First-principles data

HSE06 on r2SCAN geometries gives an O atom (bonded to 1 In, 1 Ga and 1 Zn; to 1 In, 1 Ga and 2 Zn without the defect; 2.23 Å from the defect) at an O vacancy (charge 0; the missing O was bonded to 1 In, 2 Ga and 1 Zn; nearest metals Ga at 1.7 Å, Zn at 1.8 Å, In at 2.4 Å, Ga at 2.5 Å and Ga at 3.4 Å) in a-InGaZnO₄ (low density, 5.53 g/cc) (remark: such values missed their lab check; a learned potential made the glass) a C_Q (e²qQ/h) of ¹⁷O of 5.24 MHz.